DFT results

copper(II) niobate (CuNb2O6) (P42/mnm); TASK; largest local spin magnetic moment μ_spin 0.683 μ_B